Zr2TaAu [Pmmm] by r²SCAN => states at Fermi level with spin-orbit coupling 0.78 per eV per atom
In5Te [Cm] by r²SCAN => states at Fermi level with spin-orbit coupling 0.42 per eV per atom
tetragonal Y₅SnS₄ [I4/m] by r²SCAN => states at Fermi level with spin-orbit coupling 0.35 per eV per atom
rhombohedral Y₂Ir₇ [R3̄m] by r²SCAN => states at Fermi level with spin-orbit coupling 0.87 per eV per atom, cohesive energy with spin-orbit coupling 6.43 eV/atom
tetragonal CaAg₂BiSb [P4/nmm] by r²SCAN+rVV10 => states at Fermi level with spin-orbit coupling 0.22 per eV per atom
CoInTaS3 [P21/m] by r²SCAN => states at Fermi level with spin-orbit coupling 0.20 per eV per atom
orthorhombic Ir₂InB₂ [Fddd] by r²SCAN => states at Fermi level with spin-orbit coupling 0.19 per eV per atom
tetragonal ThAs₂ by r²SCAN => states at Fermi level with spin-orbit coupling 0.30 per eV per atom
hexagonal Ti₅CSb₃ [P6₃/mcm] by r²SCAN => states at Fermi level with spin-orbit coupling 0.83 per eV per atom
CaHfRh2 [P4/mmm] by r²SCAN => states at Fermi level with spin-orbit coupling 0.36 per eV per atom, cohesive energy with spin-orbit coupling 5.43 eV/atom
monoclinic Ni₅RhTe₁₂ [C2/m] by r²SCAN+rVV10 => states at Fermi level with spin-orbit coupling 0.45 per eV per atom
tetragonal PdPtZn [I4mm] by r²SCAN => states at Fermi level with spin-orbit coupling 0.36 per eV per atom